Calculated properties

With r2SCAN on HSE06 geometries, we obtain for the (S_C + V_Si) complex in 4H-SiC (4H crystal, complex on hexagonal (h) silicon and cubic (k) carbon sites, Q = +1, electron spin 3/2, roughly Cs geometry) (remark: such values missed their lab check; a state with opposed spins is lower; the ground state is unsure; not corrected for spin contamination; values under 150 MHz may be the supercell's) a spin-spin dipolar zero-field splitting parameter D of 1239 MHz and a magnitude of the transverse zero-field splitting from dipolar spin-spin coupling alone of 7 MHz.

With r2SCAN on HSE06 geometries, we obtain for the (Si_B + V_N) complex in BN (F-43m) (charge state 0, S = 1, approximately C_3v symmetry) (remark: such values missed their lab check; not corrected for spin contamination) a spin-spin dipolar zero-field splitting parameter D of 2335 MHz and a magnitude of the transverse zero-field splitting from dipolar spin-spin coupling alone of 0.00 MHz.

Calculations on the (Ga_In + N_O) complex in c-In2O3 (q = +3, S = 1, 6-coordinate In site, mean In–O distance 2.19 Å, near-C1 symmetry) with r2SCAN on HSE06 geometries (remark: such values missed their lab check; the ground state is unsure; not corrected for spin contamination) yield a spin-spin dipolar zero-field splitting parameter D of 32709 MHz and a magnitude of the transverse zero-field splitting from dipolar spin-spin coupling alone of 194 MHz.

Calculations on the (Si_Ga + V_Ga) complex in zinc-blende GaP (F-43m) (defect charge 0, total spin 1, approximate point group Cs) with HSE (remark: such values missed their lab check; not corrected for spin contamination) yield a spin-spin dipolar zero-field splitting parameter D of -1007 MHz and a magnitude of the transverse zero-field splitting from dipolar spin-spin coupling alone of 176 MHz.

Calculations on Al on Si's site next to N on O's site in Si2N2O (Cmc21) (charge 0, spin 1, about C1 symmetry) with PBEsol on HSE06 geometries (remark: such values missed their lab check; not corrected for spin contamination) yield a spin-spin dipolar zero-field splitting parameter D of 30364 MHz and a magnitude of the transverse zero-field splitting from dipolar spin-spin coupling alone of 219 MHz.

Calculations on the (B_C + Mg_C) complex in C (Fd-3m) (charge state +1, S = 1, approximately C_3v symmetry) with DD-PBE0 on HSE06 geometries (remark: such values missed their lab check; not corrected for spin contamination) yield a spin-spin dipolar zero-field splitting parameter D of 2289 MHz and a magnitude of the transverse zero-field splitting from dipolar spin-spin coupling alone of 0.00 MHz.